DFT results

La2MgSnN [P4/mmm] by DFT-r2SCAN -> electrons per atom (filled shells, La 5d) 2.0, band centre from the Fermi level (filled shells, La 5d) -2.52 eV, electrons per atom (filled shells, La 4f) 0.2, band centre from the Fermi level (filled shells, La 4f) -1.97 eV, electrons per atom (filled shells, Sn 5s) 1.4, band centre from the Fermi level (filled shells, Sn 5s) -7.35 eV
CaLa7Mn8O24 [Pm] by r²SCAN+U -> electrons per atom (filled shells, La 5d) 1.1, band centre from the Fermi level (filled shells, La 5d) -4.49 eV, electrons per atom (filled shells, La 4f) 0.2, band centre from the Fermi level (filled shells, La 4f) -3.55 eV, electrons per atom (filled shells, Mn 3d) 4.9, band centre from the Fermi level (filled shells, Mn 3d) -4.51 eV
CaZrTeO6 [P-31c] by DFT-r2SCAN -> electrons per atom (filled shells, Zr 4d) 1.7, band centre from the valence band top (filled shells, Zr 4d) -2.72 eV, electrons per atom (filled shells, Te 5s) 0.7, band centre from the valence band top (filled shells, Te 5s) -8.61 eV, electrons per atom (filled shells, Te 5p) 1.2, band centre from the valence band top (filled shells, Te 5p) -4.83 eV
Pd2CuIn [I4/mmm] by DFT-r2SCAN -> electrons per atom (filled shells, Pd 4d) 9.4, band centre from the Fermi level (filled shells, Pd 4d) -3.15 eV, electrons per atom (filled shells, Cu 3d) 9.8, band centre from the Fermi level (filled shells, Cu 3d) -2.52 eV, electrons per atom (filled shells, In 5s) 1.2, band centre from the Fermi level (filled shells, In 5s) -6.39 eV
LaCu2 [P6/mmm] by DFT-r2SCAN -> electrons per atom (filled shells, La 5d) 2.4, band centre from the Fermi level (filled shells, La 5d) -2.25 eV, electrons per atom (filled shells, La 4f) 0.2, band centre from the Fermi level (filled shells, La 4f) -1.89 eV, electrons per atom (filled shells, Cu 3d) 9.7, band centre from the Fermi level (filled shells, Cu 3d) -3.19 eV
CsTl2ScF6 [P2_1/c] by DFT-r2SCAN -> electrons per atom (filled shells, Sc 3d) 1.0, band centre from the valence band top (filled shells, Sc 3d) -3.07 eV, electrons per atom (filled shells, F 2p) 5.6, band centre from the valence band top (filled shells, F 2p) -2.39 eV
MgTaRhIr [F-43m] by DFT-r2SCAN -> electrons per atom (filled shells, Ta 5d) 3.9, band centre from the Fermi level (filled shells, Ta 5d) -3.86 eV, electrons per atom (filled shells, Rh 4d) 8.5, band centre from the Fermi level (filled shells, Rh 4d) -3.41 eV, electrons per atom (filled shells, Ir 5d) 8.1, band centre from the Fermi level (filled shells, Ir 5d) -3.78 eV
Cs2YHg3F12 [R-3m] by DFT-r2SCAN -> electrons per atom (filled shells, Cs 5p) 6.0, band centre from the Fermi level (filled shells, Cs 5p) -6.06 eV, electrons per atom (filled shells, Y 4d) 1.0, band centre from the Fermi level (filled shells, Y 4d) -2.84 eV, electrons per atom (filled shells, Hg 5d) 9.8, band centre from the Fermi level (filled shells, Hg 5d) -4.37 eV